Simulation summary

monoclinic AuGa3Pt2 (C2) was studied in GGA-PBEsol, where its mean distance from Au to its 8 nearest neighbours equals 2.667 Å and its mean distance from Pt to its 8 nearest neighbours equals 2.638 Å.